Calculations on tetragonal Mo2Co3Ni3 in P4mm, tetragonal with SevenNet-0 (machine-learned potential) yield a shear modulus (VRH average) of 74.97 GPa, a polycrystalline Young's modulus (Hill) of 204.4 GPa, a C11 of 318.4 GPa, a C12 of 212.0 GPa, a C13 of 216.1 GPa and a C33 of 312.7 GPa.

Calculations on Pb2SSe in R-3m (-1% uniaxial strain along [1-100]) with DFT (PBE) yield a volume per atom of 28.4 Å³ per atom.